DFT results

- pristine monoclinic HfO$_2$($\bar{1}$11), surface Hf atom (bonded to 6 O, and to N of the adsorbate; 0.9 Å below the adsorbate-free surface's top heavy atom; one of 2 alike) beside the adsorbed product of the step SiH(NMe2)3 → SiH(NMe2)2* + NMe2*, coverage 0.76 per nm²: PBEsol ΔSCF on r²SCAN+rVV10 geometries (remark: its lab check passed, but had no case like this; its calibration, in a metal, may not carry over; the product may have lower forms; less sure for a transition metal in a compound) core-level Hf 4f7/2 binding energy (from the vacuum level of the adsorbate-free surface, calibrated to one measured line) 21.45 eV